DFT results

| compound | space group | method | result |
|---|---|---|---|
| WReO6 | P4/mmm | LDA | lattice constant a 5.332 Å; lattice constant c 3.769 Å |
| ordered Mg0.5Zn0.5O | Pmn2_1 | GGA-PBEsol | lattice constant a 3.269 Å; lattice constant b 5.607 Å; lattice constant c 5.175 Å; density 4.260 g/cm³; mean distance to the nearest neighbour 1.970 Å; shortest distance between two atoms 1.967 Å |
| Ti2CaO5 | Pmmn | GGA-PBE | lattice constant a 3.605 Å; lattice constant b 11.74 Å; lattice constant c 5.038 Å; density 3.361 g/cm³; mean distance to the nearest neighbour 1.887 Å; shortest distance between two atoms 1.714 Å |
| ordered PbSn2Se1.5Te1.5 | P2/m | GGA-PBEsol | lattice constant a 7.532 Å; lattice constant b 4.365 Å; lattice constant c 10.72 Å; density 7.111 g/cm³; mean distance to the nearest neighbour 3.040 Å; β of the conventional cell 90.12 ° |